r²SCAN run on triclinic Ag1 Al1 Se3 Zn1 (P1) finished: volume = 24 Å³/atom